First-principles data

formula  space group  functional  remark  formation energy [eV/atom]
Sn2Ge2SeTe3  Pm  r2SCAN  doubtful: it includes the strain energy of another functional's geometry  -0.16